Simulation summary

We ran r2SCAN+rVV10 on CaYIn2Te4 in P2/m and found that its calculated band gap with spin-orbit coupling is 0.00 eV. When Ti3TaRh in C2/m is calculated with r2SCAN meta-GGA, the calculated band gap with spin-orbit coupling is 0.00 eV. When Sr3Cu4Au2 in C2/m is calculated with r2SCAN meta-GGA, the calculated band gap with spin-orbit coupling is 0.00 eV. We ran HSE06 hybrid DFT on AgAu6Sb in Fmmm and found that its calculated band gap with spin-orbit coupling is 0.00 eV. When MgHf2Ag in P4mm is calculated with r2SCAN meta-GGA, the calculated band gap with spin-orbit coupling is 0.00 eV. When SrPt2GeSi in P4/nmm is calculated with r2SCAN meta-GGA, the calculated band gap with spin-orbit coupling is 0.00 eV. We ran r2SCAN meta-GGA on Pd8Si2Te in C2/m and found that its calculated band gap with spin-orbit coupling is 0.00 eV. We ran r2SCAN meta-GGA on AuSi in C2/m and found that its calculated band gap with spin-orbit coupling is 0.00 eV. When NaTlN in C2/m is calculated with HSE06 hybrid DFT, the calculated band gap with spin-orbit coupling is 0.00 eV. When Zr6VIr5 in Cmmm is calculated with r2SCAN meta-GGA, the calculated band gap with spin-orbit coupling is 0.00 eV. When MnFe14Ir in Cmmm is calculated with r2SCAN meta-GGA, the calculated band gap with spin-orbit coupling is 0.00 eV. We ran r2SCAN+rVV10 on La6Sb5P in C2/m and found that its calculated band gap with spin-orbit coupling is 0.00 eV. We ran r2SCAN meta-GGA on HfTaMn4 in P-3m1 and found that its calculated band gap with spin-orbit coupling is 0.00 eV. When LaAg2SnSe4 in P2/m is calculated with r2SCAN+rVV10, the calculated band gap with spin-orbit coupling is 0.00 eV. We ran HSE06 hybrid DFT on Ca5MgCl12 in C2/m and found that its calculated band gap with spin-orbit coupling is 6.70 eV. We ran r2SCAN+rVV10 on In6SnBi2 in Amm2 and found that its calculated band gap with spin-orbit coupling is 0.00 eV. When Y4SnS2 in Cmcm is calculated with r2SCAN+rVV10, the calculated band gap with spin-orbit coupling is 0.00 eV. When TiPt8Cu2 in C2/m is calculated with r2SCAN meta-GGA, the calculated band gap with spin-orbit coupling is 0.00 eV. When Y3Pt4In2 in C2/m is calculated with r2SCAN meta-GGA, the calculated band gap with spin-orbit coupling is 0.00 eV. We ran HSE06 hybrid DFT on ZrAuIn in P63mc and found that its calculated band gap with spin-orbit coupling is 0.00 eV. When YTe in P4/nmm is calculated with HSE06 hybrid DFT, the calculated band gap with spin-orbit coupling is 0.00 eV. In the lab, YTe (Fm-3m) shows a band gap of 0 eV (a metal, no gap). When Y2Pt4Ga3 in Cmce is calculated with r2SCAN meta-GGA, the calculated band gap with spin-orbit coupling is 0.00 eV. We ran r2SCAN meta-GGA on β-Pu2O3 and found that its calculated band gap with spin-orbit coupling is 0.23 eV. When La6Ge2AsTe3 in C2/m is calculated with r2SCAN+rVV10, the calculated band gap with spin-orbit coupling is 0.00 eV. When NiPt4Al in Cmmm is calculated with r2SCAN meta-GGA, the calculated band gap with spin-orbit coupling is 0.00 eV. When FeIr8 in I4/mmm is calculated with r2SCAN meta-GGA, the calculated band gap with spin-orbit coupling is 0.00 eV. We ran r2SCAN meta-GGA on BaAu in Pnma and found that its calculated band gap with spin-orbit coupling is 0.00 eV. When Au2Sn2Sb in Cc is calculated with HSE06 hybrid DFT, the calculated band gap with spin-orbit coupling is 0.00 eV. When SrNiSnAs in Cmcm is calculated with r2SCAN meta-GGA, the calculated band gap with spin-orbit coupling is 0.00 eV. We ran HSE06 hybrid DFT on SnIr3Te5 in P2/m and found that its calculated band gap with spin-orbit coupling is 0.00 eV. We ran HSE06 hybrid DFT on Ti7WN8 in Fm-3m and found that its calculated band gap with spin-orbit coupling is 0.00 eV. When Sn2Te3 in R-3m is calculated with HSE06 hybrid DFT, the calculated band gap with spin-orbit coupling is 0.00 eV.